{"formula": "ordered In0.5Al0.5BP2", "sg": "Pmm2", "case": "at a pressure of 7.5 GPa", "xc": "r2SCANh", "calculated direct gap Eg,dir [eV]": 1.058}
{"formula": "PN2Cl5", "sg": "P1", "xc": "PET-MAD-S 1.6+D3(BJ) (machine-learned potential)", "lowest optical phonon frequency at Γ (imaginary shown as negative) [cm^-1]": 37.62}
{"formula": "Cu3Ag3Al2", "sg": "P-62m", "xc": "DFT-PBEsol", "DOS within ~0.2 eV of EF [states/eV per atom]": 0.230, "VRH shear modulus G [GPa]": 57.43, "Young's modulus E in the Hill approximation [GPa]": 149.9, "elastic constant C11 [GPa]": 206.1, "elastic constant C12 [GPa]": 89.56, "elastic constant C13 [GPa]": 88.31}
{"formula": "BaCu2GeS4", "sg": "P3_121", "case": "under biaxial strain of +0.8% in the (0001) plane", "xc": "DFT-PBEsol", "remark": "without LO-TO splitting", "highest Γ-point phonon frequency [cm^-1]": 380}
{"formula": "BeAg2SnS4", "sg": "I-4", "xc": "DFT-PBEsol", "calculated direct gap Eg,dir [eV]": 0.846}
{"formula": "Nb6WZn", "sg": "I4/mmm", "xc": "PET-OMat-S (machine-learned potential)", "bulk modulus B0 [GPa]": 169}
{"formula": "GaB2As3", "sg": "P3m1", "case": "on the lattice of GaB2P3", "xc": "DFT (r2SCAN)", "mean NN distance [Å]": 2.040, "mean first-shell distance at the As site [Å]": 2.043}
{"formula": "Mo2VRh", "sg": "P4/mmm", "case": "on the lattice of Ta2VRh", "xc": "rSCAN", "DOS within ~0.2 eV of EF [states/eV per atom]": 1.118, "average vF [10⁵ m/s]": 2.923}
{"formula": "strontium trisulfide", "sg": "P-42_1m", "xc": "BEEF-vdW", "volume per atom [Å^3/atom]": 23.4}
{"formula": "AuAlSSe", "sg": "I212121", "xc": "DFT-PBEsol", "lowest optical phonon frequency at Γ (imaginary shown as negative) [cm^-1]": -38.02}
{"formula": "PdNi8", "sg": "I4/mmm", "xc": "DFT-PBEsol", "DOS within ~0.2 eV of EF [states/eV per atom]": 1.649, "spin polarization around the Fermi energy [%]": -79.17, "VRH shear modulus G [GPa]": 100.4, "Young's modulus E in the Hill approximation [GPa]": 262.1, "elastic constant C11 [GPa]": 381.4, "elastic constant C12 [GPa]": 109.1}
{"formula": "Be4SeO7", "sg": "F-43m", "xc": "G0W0+BSE", "binding energy Eb of the lowest-energy direct exciton [eV]": 0.463, "index of refraction at 589 nm (excitons included)": 1.793}
{"formula": "PbZn4Te3Se2", "sg": "C2/m", "xc": "DFT (r2SCAN)", "heat of formation [eV per atom]": -0.34}
{"formula": "LuZnAl", "sg": "Imma", "case": "on the lattice of LaZnAl", "xc": "DFT (r2SCAN)", "remark": "doubtful: the average over energy may be far from the value at the Fermi level itself, and can even change the other way", "DOS within ~0.2 eV of EF [states/eV per atom]": 0.619}
{"formula": "Ba2Ca4HfO8", "sg": "I4/mmm", "xc": "hybrid DFT (HSE06)", "remark": "doubtful: the cell and its end members may not have kept one structure", "E_mix (ref. Ba6HfO8 and Ca6HfO8, both Fm-3m) [meV atom⁻¹]": 139.8}
{"formula": "FrKCl2", "sg": "R-3m", "xc": "DFT (r2SCAN)", "remark": "doubtful", "hole effective mass (harmonic mean over directions) [m0]": 1.636}